When Co₅Al₂In (I4/mmm, no. 139) is calculated with MACE-MPA-0 (machine-learned potential) (remark: doubtful: the cell and its end members may not have kept one structure), the energy relative to the composition-weighted average of Co₅Al₃ and Co₅In₃ in their Im3̄m forms is 62.16 meV atom⁻¹.